Calculated properties

Si, H_{i}–H_{i} complex, charge 0, nearly D2d symmetry, local vibrational mode: the 2nd highest of 4, mainly a rattling of the whole H2 molecule
functional: RPBE at r2SCAN's lattice
harmonic wavenumber (64-site cell, one k-point): 737 cm-1

α-cristobalite SiO2(101) slab bearing 4.9 single silanols (≡Si-OH) per square nanometer of surface, band of the Si-O stretch of OH bonded to Hf and Si (mixed with the motion of the slab's own bonds; one mode per cell) at the reacting site before the step O-HfCl3* + H2O → O-HfCl2(OH)* + HCl (earlier: HfCl4 binds at O-H and loses Cl as HCl), supercell cross-section 1.6 nm²
functional: rev-vdW-DF2
remark: such values missed their lab check in r2SCAN+rVV10; less sure, as it couples to atoms that were held
harmonic wavenumber: 799 cm-1